crystal & symmetry & system & lab value & theory & remark & result \\
\hline
intermetallic Ta$_{3}$Ir$_{2}$Co$_{6}$Al & Cm & external pressure of 6 GPa & - & PBEsol & - & lattice constant a 8.091 Å; lattice constant b 4.917 Å; lattice constant c 8.146 Å; density 14.28 g/cm³; mean distance to the nearest neighbour 2.389 Å; shortest distance from Ta to its first shell of neighbours 2.465 Å \\
rock salt aluminium nitride & - & shear strain of +2.4% between the [001] and [110] directions & - & PBEsol & - & mean distance to the nearest neighbour 2.022 Å; shortest distance from N to its first shell of neighbours 2.022 Å; longest distance from N to its first shell of neighbours 2.023 Å \\
Li2TaNbO6 & R-3 & +2.4% biaxial strain in the (0001) plane & - & PBE & - & calculated band gap 2.81 eV \\
Hf$_{3}$ZrO$_{8}$ (hafnium zirconium oxide) & P1 & - & - & HSEsol & - & calculated smallest direct gap 5.949 eV \\
CoSbO3 & P4mm & +1.6% biaxial strain in the (001) plane, other dimensions held & - & rev-vdW-DF2 & - & mean distance to the nearest neighbour 1.941 Å; shortest distance from O to its first shell of neighbours 1.750 Å; longest distance from O to its first shell of neighbours 2.209 Å \\
Sc$_{2}$AlInN$_{4}$ (scandium aluminum indium nitride) & Pmm2 & (001)-plane biaxial strain: -1.6% & - & PBEsol & doubtful & electron effective mass 0.54 m_e \\
TiTaSi$_{4}$ (titanium tantalum silicide) & Amm2 & - & - & LAK & doubtful: it includes the strain energy of another functional's geometry & formation energy -0.29 eV/atom \\
NbSTe & R3m & - & - & LDA & - & volume 21.7 Å³/atom \\
thortveitite (scandium pyrosilicate) & C2/m & - & - & PBE & - & calculated smallest direct gap 4.460 eV \\
Ca$_{2}$SnTeO$_{6}$ & C2/m & (001)-plane biaxial strain: +1% & - & PBE & - & lattice constant a 10.08 Å; lattice constant b 5.900 Å; lattice constant c 5.738 Å; density 5.031 g/cm³; mean distance to the nearest neighbour 2.162 Å; shortest distance from Sn to its first shell of neighbours 2.103 Å \\
Ti$_{4}$VCN$_{4}$ & Immm & - & - & MACE-MPA-0 (machine-learned potential) & without LO-TO splitting & highest zone-center phonon 643 cm-1 \\
C15 Mg2La & Fd-3m & - & - & PBE & - & density of states within about 0.4 eV of the Fermi level 1.034 states/eV per atom; energy relative to the Cmcm structure -92.04 meV/atom \\
SnSb2Te4 & - & sheet & - & PBEsol & - & lattice constant a 4.290 Å; mean distance to the nearest neighbour 3.036 Å; height between the outermost atoms 11.01 Å; shortest distance from Sn to its first shell of neighbours 3.111 Å; longest distance from Sn to its first shell of neighbours 3.111 Å \\
GaLu$_{3}$O$_{6}$ (gallium lutetium oxide) & R3 & at the lattice parameters of GaSc$_{3}$O$_{6}$ & - & r²SCAN & - & mean distance to the nearest neighbour 1.989 Å; mean distance from the Lu site to its 6 nearest neighbours 2.168 Å \\
YSc2N3 & P-3m1 & - & - & r²SCAN & - & calculated band gap 0.37 eV \\
intermetallic MnFePtNi$_{9}$ & P3m1 & (0001)-plane biaxial strain: -1.6% & - & MACE-MPA-0 (machine-learned potential) & - & volume 11.4 Å³/atom \\
Hf3ZrCN3 & Pm & - & - & PET-OMAD-S (machine-learned potential) & - & lowest optical phonon at the zone centre (negative if imaginary) 124.2 cm⁻¹ \\
Sr$_{3}$PBi & Pm$\bar{3}$m & - & - & CHGNet 0.3.0 (machine-learned potential) & - & shear modulus (Hill average) 8.03 GPa; Young's modulus (Hill average) 21.98 GPa; elastic constant C11 60.80 GPa; elastic constant C12 11.35 GPa; elastic constant C44 2.88 GPa; Poisson's ratio (Hill average) 0.368 \\
SnSi$_{2}$C$_{3}$ & I$\bar{4}$m2 & - & - & PBEsol & - & elastic constant C13 125.2 GPa; elastic constant C33 309.3 GPa; elastic constant C44 172.1 GPa \\
FePCl & Pmn2$_{1}$ & - & - & PBEsol & doubtful & hole mass (harmonic mean over directions) 3.191 m_e \\
InAlPAs & R3m & - & - & PBEsol+D3 & - & formation energy -0.34 eV/atom \\
KBiTi$_{2}$O$_{6}$ (potassium bismuth titanium oxide) & Amm2 & - & K0.5Bi0.5TiO3 (alloy, tetragonal, P4mm): density = 5.77 g/cm³ (ceramic, 298 K, X-ray density, powder XRD Rietveld) & PBE & - & density 5.734 g/cm³; mean distance to the nearest neighbour 1.999 Å; lattice constant a 7.809 Å; lattice constant b 5.613 Å; lattice constant c 5.812 Å; mean distance from the Bi site to its 12 nearest neighbours 2.784 Å \\
Ga$_{8}$P$_{5}$As$_{3}$ & Pm & - & - & GFN1-xTB (tight binding) & without LO-TO splitting & highest zone-center phonon 326 cm-1 \\
TaWS$_{2}$Se$_{2}$ & P3m1 & uniaxial strain ε = +1.5% along [11$\bar{2}$0] & - & PBE+D3(BJ) & - & lattice constant a 3.293 Å; lattice constant c 12.34 Å; density 8.337 g/cm³; mean distance to the nearest neighbour 2.475 Å; shortest distance from S to its first shell of neighbours 2.421 Å; longest distance from S to its first shell of neighbours 2.459 Å \\
CdHgZnS3 & P3m1 & - & - & PBEsol & - & hole mass (harmonic mean over directions) 0.153 m_e \\
SnSeTe & - & sheet & - & PBE & - & mean distance to the nearest neighbour 2.820 Å; height between the outermost atoms 3.602 Å; lattice constant a 3.973 Å; lattice constant b 6.954 Å; mean distance from the Sn site to its 8 nearest neighbours 3.126 Å \\
Cu3Au-type CdPt$_{3}$ & - & - & - & MACE-MPA-0 (machine-learned potential) & - & longitudinal speed of sound in a polycrystal 3.756 km/s; transverse speed of sound in a polycrystal 1.817 km/s; elastic Debye temperature 238.9 K \\
beta-Si3N4 & P63/m & - & - & rSCAN & - & hole mass (harmonic mean over directions) 1.019 m_e \\
TaV2MoCN3 & P3m1, No. 156 & - & - & vdW-DF & doubtful: it includes the strain energy of another functional's geometry & formation energy -0.83 eV/atom \\
SrCa6Ge & P4/mmm & - & - & PBEsol & - & formation energy -0.10 eV/atom \\
Sc$_{3}$Ga$_{2}$N$_{5}$ (scandium gallium nitride) & I4/mmm & (001)-plane biaxial strain: +1.2% & - & PBE & - & energy relative to the unstrained cell 3.176 meV/atom; mean in-plane stress, positive in tension 3.781 GPa \\
intermetallic Ta$_{5}$Nb & Pmm2 & - & - & r²SCAN & doubtful: it includes the strain energy of another functional's geometry & formation energy 0.23 eV/atom \\